We ran r²SCAN on an O atom (bonded to 3 In; to 3 In and 1 Zn without the defect; 2.48 Å from the defect) at an O vacancy (charge +2; the missing O was bonded to 2 In and 1 Zn; nearest metals In at 2.2 Å, Zn at 2.3 Å, In at 2.4 Å, Ga at 3.2 Å and In at 3.5 Å) in reduced-density amorphous InGaZnO4 (ρ = 4.75 g cm⁻³) (remark: not checked against measurements; a learned potential made the glass; includes a lasting rearrangement of the glass; without the cell's charged background, about 0.2 eV higher per unit of positive charge; with the core hole its sign may differ) and found that its O 1s XPS binding energy shift (initial-state approximation) referenced to the mean of all O sites in the defect-free film is 0.62 eV and its initial-state O 1s core-level binding energy shift relative to the same atom in the defect-free structure is 0.52 eV.